ramsdellite TiO2 [Pnma], +2.4% biaxial strain in the (100) plane by r2SCAN meta-GGA → lowest Γ-point phonon frequency excluding acoustic modes (imaginary reported as negative) 54.52 cm⁻¹, mean high-frequency relative permittivity 5.700, directionally averaged long-wavelength refractive index 2.388; vs experimental value: unstrained TiO2 (anatase, I41/amd): refractive index 2.554 (at 589 nm); unstrained TiO2 (rutile, P42/mnm): electronic permittivity 7.37 (weighted mean over directions)
LaTlS2 [R3m] by HSE06 hybrid DFT → density 5.689 g/cm³, avg. NN distance r_NN 2.965 angstrom, cell length a 4.259 angstrom, c lattice constant 22.71 angstrom, average distance from the Tl site to its 7 nearest neighbors 3.420 angstrom
Sn3Te2I2 [C2/m] by rVV10 (remark: without LO-TO splitting) → highest optical phonon frequency at Γ 127 cm⁻¹
CaC2 [P42/mnm] by G0W0+BSE → real part of the complex refractive index at 589 nm with excitonic effects 1.906; vs experimental value: CaC2 (phase not stated): refractive index 1.75 (at 589 nm, tetragonal form)